DFT results

[DFT (PBE)] NiW in Pmm2: calculated E_gap = 0.0 eV
[SevenNet-l3i5+D3(BJ) (machine-learned potential)] Sc5GaN6 in P2/m: bulk elastic modulus = 210 GPa
[DFT (PBEsol)] CdGeO3 in R-3c, +2% biaxial strain in the (0001) plane: a = 5.385 Å, c lattice constant = 12.76 Å, theoretical density = 7.247 g/cm^3, average distance from each atom to its closest neighbor = 1.997 Å, shortest center-to-vertex distance in the O coordination polyhedron = 1.942 Å, longest O–X distance (X = first-shell neighbor) = 1.942 Å [measured: unstrained CdGeO3 (diopside type, C2/c): density 5.7 g/cm³ (direct density measurement)]
[SevenNet-0 (machine-learned potential)] TiNiSi4 in R-3m, -4.5% uniaxial strain along [1-100]: average volume per atom = 15 Å³/atom
[DFT (PBE)] Si7C6Ge in Imm2: electronic density of states near the Fermi level (within about 0.4 eV) = 0.072 states/eV per atom
[PET-OMat-S (machine-learned potential)] BiFeTe3 in Pm-3m: average volume per atom = 27 Å³/atom
[TASK] HfGeO4 (hafnium germanate) in Cmmm: harmonic mean of the directional hole effective masses = 1.732 m_0
[PET-OMat-S (machine-learned potential)] Mo6IrPt in Pm-3: softest optical mode frequency at q = 0 (negative if unstable) = 92.98 1/cm
[DFT (r2SCAN)] AlB2-type HfB2 in P6/mmm, -1.5% uniaxial strain along [0001]: electronic density of states near the Fermi level (within about 0.2 eV) = 0.090 states/eV per atom, strain-induced change in total energy = 3.335 meV atom⁻¹, uniaxial normal stress (compression negative) = -6.440 GPa
[DFT (LDA)] TaNbP2 in Imm2, +1% biaxial strain in the (010) plane, other dimensions held: strain-induced change in total energy = 4.258 meV atom⁻¹, mean in-plane stress σ_∥ (positive = tensile) = 4.654 GPa
[DFT (r2SCAN)] TaNb4N5 in Amm2, +0.8% biaxial strain in the (001) plane: a = 2.902 Å, lattice constant b = 2.974 Å, c lattice constant = 25.43 Å, theoretical density = 9.418 g/cm^3, average distance from each atom to its closest neighbor = 2.231 Å, shortest center-to-vertex distance in the N coordination polyhedron = 2.212 Å
[DFT (PBEsol)] In2GaAlO6 in Cm, +1.5% (001) biaxial strain: harmonic mean of the directional hole effective masses = 2.622 m_0, strain-induced change in total energy = 3.331 meV atom⁻¹, mean in-plane stress σ_∥ (positive = tensile) = 3.231 GPa
[rSCAN] antiperovskite Cu3PdN, +3% (110) biaxial strain: calculated E_gap = 0.0 eV
[DFT (PBE)] Sr2ScNbO6 in Amm2: calculated lowest direct bandgap = 1.562 eV
[DFT (PBEsol)] alpha-tungsten diphosphide, [100] axis strained by -2.25%, remaining dimensions unchanged: average distance from each atom to its closest neighbor = 2.354 Å, shortest center-to-vertex distance in the P coordination polyhedron = 2.157 Å, longest P–X distance (X = first-shell neighbor) = 2.732 Å
[DFT (PBE)] MgLa2O4 in I4/mmm: a = 3.923 Å, c lattice constant = 12.55 Å, theoretical density = 6.296 g/cm^3, average distance from each atom to its closest neighbor = 2.142 Å
[optB86b-vdW] NbVO4 in Cmmm, +2.25% (001) biaxial strain (remark: not the ground state; doubtful): electronic density of states near the Fermi level (within about 0.4 eV) = 0.680 states/eV per atom
[vdW-DF-C09] ordered In0.25Ga0.75Sb in R3m: average volume per atom = 31 Å³/atom
[SevenNet-l3i5 (machine-learned potential)] Fe3SSe2 in P-3m1: E_form = -0.1 eV/atom
[PW91] Nb2Mo4IrPt in Pm: average volume per atom = 16 Å³/atom
[DFT (PBEsol)] AuSi2N3 in Cmc21, +2.4% biaxial strain in the (100) plane (remark: doubtful): harmonic mean of the directional hole effective masses = 1.076 m_0
[PET-MAD-S 1.6 (machine-learned potential)] InGaPAs in R3m, -1.2% (0001) biaxial strain: average volume per atom = 24 Å³/atom
[PET-OMAD-S+D3(BJ) (machine-learned potential)] InGaZnO4 (indium gallium zinc oxide) in R3m, +1.5% (0001) biaxial strain: strain-induced change in total energy = 4.259 meV atom⁻¹, mean in-plane stress σ_∥ (positive = tensile) = 3.829 GPa
[DFT (PBE)] WN2 (tungsten dinitride) in P63/mmc, [0001] axis strained by +2.4%, remaining dimensions unchanged: static ε_r = 15
[DFT (LDA)] Cs2LiVS4 in Fddd, uniaxial strain ∥ [010]: -1.2%: effective mass of electrons = 1.33 m_0
[PBE0] CdGeNAs in P3m1: calculated E_gap = 1.1 eV
[DFT (PBEsol)] Ni6GaSi2 in P-62m: theoretical density = 8.087 g/cm^3, average distance from each atom to its closest neighbor = 2.348 Å, a = 6.529 Å, c lattice constant = 2.659 Å, ⟨d_NN⟩ (Ga site, 6-fold coordination) = 2.381 Å
[DFT (PBEsol)] 24R-carborundum, +2% (0001) biaxial strain: harmonic mean of the directional hole effective masses = 0.512 m_0, strain-induced change in total energy = 14.60 meV atom⁻¹, mean in-plane stress σ_∥ (positive = tensile) = 10.94 GPa [measured: SiC (6H, P63mc): hole mass 1 m_e (p-type, Hall measurements)]
[DFT (PBE)] ordered Zr0.25Ti0.75O2 in Cm, -1% (100) biaxial strain: longest O–X distance (X = first-shell neighbor) = 2.204 Å, lattice strain Δd/d_0 of the (100) planes = 1.002 %
[DFT (PBE)] LiSrGaP2 in I-4m2, lattice parameters set to LiBaGaP2 values: calculated lowest direct bandgap = 0.913 eV
[MACE-MPA-0+D3(BJ) (machine-learned potential)] BaSrHf2O6 in Fm-3m, -1.2% (001) biaxial strain: average volume per atom = 14 Å³/atom
[DFT (PBE)] Na6STeCl2 in C2, on the lattice of Ag6STeCl2: calculated E_gap = 2.4 eV